* In4N3As (Pmm2, orthorhombic): HSE06 hybrid DFT density of states within about 0.2 eV of the Fermi energy 0.071 states/eV per atom
* GaSb3SeTe5 (Pm, monoclinic): HSE06+D3(BJ) computed energy gap 0.0 eV
* Ga2AlN3 (P-3m1): GGA-PBEsol bulk modulus B_0 243 GPa
* InBSb2 (P-4m2, tetragonal), -2% [100] uniaxial strain: r2SCAN meta-GGA (remark: without LO-TO splitting) highest-frequency Γ mode without LO–TO splitting 507 cm⁻¹
* MgNi2Ga (P4/mmm), on the lattice of MgPt2Ga: GGA-PBEsol (remark: without LO-TO splitting) highest-frequency Γ mode without LO–TO splitting 273 cm⁻¹
* LuZr3N4 (Pm-3m, cubic): MACE-MPA-0 (machine-learned potential) formation energy per atom -1.8 eV atom⁻¹
* Ti2Ni2Cu2InAl (P-4m2, tetragonal): PET-OMat-S (machine-learned potential) polycrystalline shear modulus in the Voigt-Reuss-Hill approximation 54.85 GPa, VRH-averaged elastic modulus E 145.3 GPa, elastic modulus C11 234.4 GPa, elastic modulus C12 61.49 GPa, elastic modulus C13 118.7 GPa, elastic modulus C33 179.2 GPa
* InGa3P3Sb (P3m1, trigonal): PET-OMat-S (machine-learned potential) (remark: without LO-TO splitting) highest-frequency Γ mode without LO–TO splitting 349 cm⁻¹
* SrRu2O6 (P-31m, trigonal): GGA-PBEsol lowest optical phonon frequency at Γ (imaginary shown as negative) 105.9 cm⁻¹
* Ga4Al4TeSe7 (P3m1, trigonal), +1% [11-20] uniaxial strain: HSE06+D3(BJ) cell volume per atom 24 A^3/atom
* LaSnSiSb (Pmmm, orthorhombic): GGA-PBEsol (remark: doubtful: the cell and its end members may not have kept one structure) mixing energy relative to LaSn2Sb and LaSi2Sb in the P4/mmm structure 23.98 meV per atom
* Ga2PbBr6 (R3, rhombohedral): r²SCANh computed energy gap 3.5 eV
* Zr2AuGa (Cmmm, orthorhombic): r²SCAN+rVV10 formation energy per atom -0.6 eV atom⁻¹
* L11 CuNi (R-3m): HSE06 hybrid DFT computed energy gap 0.0 eV
* MgZnTe2 (I-42d, tetragonal), +1% biaxial strain parallel to (110): PET-OMAD-S (machine-learned potential) energy difference ΔE with respect to the unstrained lattice 1.371 meV per atom, average in-plane normal stress (+ tensile, − compressive) 0.702 GPa
* Mg3ZnS2Te2 (R3m): N12 effective mass of electrons 0.21 m_e